Computed values

- TaRu2Zn in P4/mmm: r²SCAN Ta 5d partial density of states at the Fermi level per eV per Ta atom 0.25, Ru 4d partial density of states at the Fermi level per eV per Ru atom 0.88, Zn 3d partial density of states at the Fermi level per eV per Zn atom 0.041
- Sc2Zr3Si4 in P21/c: r²SCAN number of electrons in occupied 3d states per Sc atom 1.8, centre of gravity of the occupied Sc 3d states with respect to the Fermi energy -1.55 eV, number of electrons in occupied 4d states per Zr atom 3.2, centre of gravity of the occupied Zr 4d states with respect to the Fermi energy -1.88 eV, number of electrons in occupied 3p states per Si atom 3.1, centre of gravity of the occupied Si 3p states with respect to the Fermi energy -2.72 eV